Calculated properties

Task: estimate the ωB97X-D3(BJ) result for the prereaction complex for the ligand exchange GeCl₄(g) + Al(C₂H₅)₃(g) → GeCl₃CH₂CH₃(g) + Al(C₂H₅)₂Cl(g) (singlet).
Answer: Ge-Cl internuclear distance for the bond broken in going from reactants to products 2.14 Å, Ge-Cl Mayer bond order (bond broken by the reaction) 0.98, Al-C internuclear distance for the bond broken in going from reactants to products 1.97 Å, Al-C Mayer bond order (bond broken by the reaction) 1.03, r(Ge–C) for the bond made in the reaction 3.85 Å and bond order (Mayer) of the Ge–C bond formed on going from reactants to products 0.00

Q: What does ωB97X-D3(BJ) give for the gas-phase ligand exchange GeCl4 + SiH2Cl2 → GeHCl3 + SiHCl3?
A: The d(Ge-Cl) for the reacting bond of reactant 1 is 2.11 Å, the Mayer bond order of the reacting Ge-Cl bond in the first reactant is 1.12, the Hirshfeld stockholder charge of the first reactant's germanium atom is 0.42 e, the reacting Si-H bond distance in reactant 2 is 1.47 Å, the MBO(Si–H) for the reacting bond in the second reactant is 0.94 and the Hirshfeld charge on Si in the second reactant is 0.35 e.

Task: estimate the B3LYP-D4/C-PCM result for the third transition state in the aqueous cleavage of the Ge-Cl bond of Ge(OH)3-Cl by OH⁻ (3 further explicit waters, etchant at 1 mol/L, associative path; at this point: Ge-Cl breaks and 2 H transfers).
Answer: Ge-Cl bond distance (bond to the leaving group) 2.382 Å and modulus of the imaginary frequency ωi 927 cm-1

Task: estimate the B3LYP-D4/C-PCM result for the first intermediate in the aqueous cleavage of the Ge-Cl bond of Ge(OH)3-Cl by HF (3 further explicit waters, etchant at 1 mol/L, associative path; at this point: adduct).
Answer: Ge-Cl bond distance (bond to the leaving group) 2.379 Å, d(Ge–F) of the new bond 1.842 Å and angle between the newly bound group and the leaving group at the reaction center 179 degrees

Task: estimate the ωB97X-D3(BJ) result for gaseous GeCl3(NMe2)⁺ (doublet, cation of: trichloro(dimethylamino)germane).
Answer: Ge–Cl interatomic distance (central atom to ligand) 2.083 Å, d(Ge–N) 1.942 Å, smallest ∠(Cl–Ge–Cl) 114 degrees, maximum Cl–Ge–Cl valence angle 115 degrees, smallest angle between Ge–Cl and Ge–N bonds at the same Ge atom 103 degrees and largest Cl–Ge–N bond angle 105 degrees

Task: estimate the ωB97X-D3(BJ) result for gaseous GeCl(NH2) (name: amidochlorogermanium).
Answer: d(Ge–Cl) 2.203 Å, d(Ge–N) 1.808 Å and ∠Cl–Ge–N 96 degrees

Q: What does B3LYP-D4/C-PCM give for the first transition state in the aqueous cleavage of the Ge-Cl bond of Ge(OH)3-Cl by F⁻ (3 further explicit waters, etchant at 1 mol/L, associative path; at this point: Ge-F forms)?
A: The Ge-Cl bond distance (bond to the leaving group) is 2.217 Å, the modulus of the imaginary frequency ωi is 119 cm-1, the interatomic distance r(Ge-F) for the developing bond is 2.486 Å and the angle θ between the incipient bond and the bond to the leaving group (LG) is 170 degrees.

Q: What does PBE0-D3(BJ) give for gaseous GeCl(NH2)3?
A: The Ge-Cl bond length (central atom to ligand) is 2.188 Å, the Ge-N bond length (central atom to ligand) is 1.810 Å, the central Ge atomic charge from intrinsic atomic orbitals is 1.32 e and the Q_Bader of the central Ge is 2.15 e.

Q: What does ωB97X-D3(BJ) give for gaseous GeCl(NH2)3⁺ (doublet, cation of: triaminochlorogermane)?
A: The d(Ge–Cl) is 2.089 Å, the min. Ge-N distance (centre to ligand) is 1.778 Å, the longest Ge(center)–N(ligand) distance is 1.846 Å, the smallest angle between Ge–Cl and Ge–N bonds at the same Ge atom is 108 degrees, the largest Cl–Ge–N bond angle is 125 degrees and the smallest ∠(N–Ge–N) is 89 degrees.

Q: What does PBE0-D3(BJ) give for gaseous GeCl4(AsH3)?
A: The Ge-Cl bond length (central atom to ligand) is 2.112 Å, the Ge-As bond length (central atom to ligand) is 4.136 Å, the central Ge atomic charge from intrinsic atomic orbitals is 1.03 e and the Q_Bader of the central Ge is 1.99 e.

Q: What does B3LYP-D4/C-PCM give for the first intermediate in the aqueous cleavage of the Ge-Cl bond of Ge(OH)3-Cl by H3PO4 (3 further explicit waters, etchant at 1 mol/L, associative path; at this point: adduct)?
A: The Ge-Cl bond distance (bond to the leaving group) is 2.366 Å.

Q: What does PBE0-D3(BJ) give for gaseous GeCl3(OSiH3)?
A: The Ge-Cl bond length (central atom to ligand) is 2.116 Å, the Ge-O bond length (central atom to ligand) is 1.728 Å, the central Ge atomic charge from intrinsic atomic orbitals is 1.21 e and the Q_Bader of the central Ge is 2.15 e.

Q: What does B3LYP-D4/C-PCM give for the second transition state in the aqueous cleavage of the Ge-Cl bond of Ge(OH)3-Cl by H2O2 (keeping its O-O bond) (3 further explicit waters, etchant at 1 mol/L, associative path; at this point: Ge-Cl breaks)?
A: The Ge-Cl bond distance (bond to the leaving group) is 2.813 Å and the modulus of the imaginary frequency ωi is 79 cm-1.

Q: What does ωB97X-D3(BJ) give for gas-phase abstraction from GeCl₄ by SiH₃ to form GeCl₃ and SiH₃Cl?
A: The d(Ge-Cl) for the reacting bond of reactant 1 is 2.11 Å, the Mayer bond order of the reacting Ge-Cl bond in the first reactant is 1.12 and the Hirshfeld stockholder charge of the first reactant's germanium atom is 0.42 e.

Task: estimate the ωB97X-D3(BJ) result for the exchange reaction GeCl₄(g) + Al(CH₃)₃(g) → GeCl₃CH₃(g) + Al(CH₃)₂Cl(g).
Answer: d(Ge-Cl) for the reacting bond of reactant 1 2.11 Å, Mayer bond order of the reacting Ge-Cl bond in the first reactant 1.12, Hirshfeld stockholder charge of the first reactant's germanium atom 0.42 e, reacting Al-C bond distance in reactant 2 1.96 Å, MBO(Al–C) for the reacting bond in the second reactant 1.05 and Hirshfeld charge on Al in the second reactant 0.59 e

Q: What does ωB97X-D3(BJ) give for gaseous GeCl2(OH2) (name: aquadichlorogermanium)?
A: The Ge–Cl interatomic distance (central atom to ligand) is 2.228 Å, the d(Ge–O) is 2.276 Å, the bond angle ∠(Cl–Ge–Cl) is 99 degrees and the ∠Cl–Ge–O is 85 degrees.